Simulation summary

WC predicts that Al<sub>3</sub>Cu (No. 123) (remark: doubtful) has an average v<sub>F</sub> of 11.19 10⁵ m/s.